## 4H-SiC in P6₃mc, Na on the Si site, 4H, Si(k) site, q = -3
HSE06 (partly with r2SCAN force constants) + T-matrix results
remark: not checked against measurements; the defect's scattering is probably a little low; a weak resonance can come from the cell's size; from a small supercell, whose images affect the defect strongly
resonance frequency for phonon scattering: 6.1 THz